First-principles data

* B7P2AsSb4 (R3m): GW (G0W0@HSE06) theoretical Eg 1.05 eV
* Sc3InGaN5 (Imm2), -4.5% biaxial strain in the (001) plane, other dimensions held: DFT (r2SCAN) theoretical Eg 1.12 eV